First-principles data

| Formula | System | Method | Remark | Result |
|---|---|---|---|---|
| a-HfO2 (6.7 OH/nm²) | reaction HfCl4 → HfCl3* + Cl* at a full inhibitor layer of 1,3-dimethylimidazol-2-ylidene (bound by IMe + H* → C5H9N2*; 0.8 per nm²), 1.19 nm² periodic slab model | optB88-vdW//r2SCAN+rVV10 | not checked against measurements; in the adsorbed product the ligand only bridges to the surface; one patch of a glass that a learned potential made | reaction energy from the separated reactants to the adsorbed products -2.76 eV |
| a-SiO2 (4.1 OH/nm²) | reaction O-H* + AlH3(NMe3) → O-AlH2(NMe3)* + H2 (AlH3(NMe3) = trihydrido(trimethylamine)aluminium), 1.45 nm² periodic slab model | rev-vdW-DF2//r2SCAN+rVV10 | not checked against measurements; one patch of a glass that a learned potential made; the slab has a lower form | reaction energy from the separated reactants to the adsorbed products -2.30 eV; reaction energy between isolated reactants and isolated products -2.23 eV; energy cost of desorbing the volatile by-product 0.07 eV |
| amorphous Si3N4 with 4.3 NH2 and 4.3 NH per nm², carrying the product of CoCp(CO)2 → Co(C5H5)(CO)* + CO | reaction Co(C5H5)(CO)* + H2 → CoH(CO)* + CpH, 1.16 nm² cell | HSE06-D3(BJ)//r2SCAN+rVV10 | not checked against measurements; its edge-sharing tetrahedra may be unusually reactive; one patch of a glass that a learned potential made; the precursor's own reaction is doubtful; the reference surface relaxed to a lower form; the slab has a lower form | reaction energy from the separated reactants to the adsorbed products 0.67 eV; reaction energy between isolated reactants and isolated products 1.14 eV; reaction energy from the separated reactants to the separated products, with the surface annealed 1.09 eV; energy cost of desorbing the volatile by-product 0.47 eV |
| hydroxylated rutile-type SnO2(110) with 4.7 μ1-OH and 4.7 μ2-OH per nm² | reaction Mo(CO)6 → Mo(CO)5* + CO, 1.29 nm² periodic slab model | r2SCAN+rVV10 | not checked against measurements; sensitive to the slab's thickness | reaction energy from the separated reactants to the adsorbed products 0.49 eV; reaction energy between isolated reactants and isolated products 0.46 eV |
| bare Mo(110) surface | reaction MoCl5 → MoCl4* + Cl* at a full inhibitor layer of FC6H4NH2 (bound by FC6H4NH2 → C6H5NF* + ½ H2; 2.6 per nm²), less one molecule per cell,, 1.54 nm² periodic slab model | optB88-vdW//r2SCAN+rVV10 | not checked against measurements | reaction energy from the separated reactants to the adsorbed products -4.58 eV |
| bare Ir(111) surface | reaction HfCp(NMe2)3 → Hf(C5H5)(NMe2)2* + NMe2* (HfCp(NMe2)3 = (cyclopentadienyl)tris(dimethylamido)hafnium), 1.02 nm² periodic slab model | RPBE//r2SCAN+rVV10 | not checked against measurements; the path is probably at a poor site | adsorbed-product state energy with respect to the isolated reactants (with annealing of the surface) 0.99 eV |
| bare TiN(100) surface | reaction Y(MeCp)3 → C18H20Y* + H* (by C-H scission, on the surface's metal atoms; Y(MeCp)3 = tris(methylcyclopentadienyl)yttrium) at a full inhibitor layer of aniline (bound by aniline → C6H6N* + ½ H2; 4.5 per nm²), 1.78 nm² periodic slab model | optB88-vdW//r2SCAN+rVV10 | not checked against measurements; a product has no bond to the surface, and might desorb; other bonds change too | reaction energy from the separated reactants to the adsorbed products 0.95 eV |
| a-InGaZnO4 (6.9 OH/nm²) | reaction O-H* + HfCp(NMe2)3 → O-Hf(C5H5)(NMe2)2* + HNMe2 (HfCp(NMe2)3 = (cyclopentadienyl)tris(dimethylamido)hafnium), 1.16 nm² periodic slab model | optB88-vdW//r2SCAN+rVV10 | not checked against measurements; one patch of a glass that a learned potential made; the slab has a lower form | reaction energy from the separated reactants to the adsorbed products -2.48 eV; reaction energy between isolated reactants and isolated products -1.84 eV; energy cost of desorbing the volatile by-product 0.64 eV |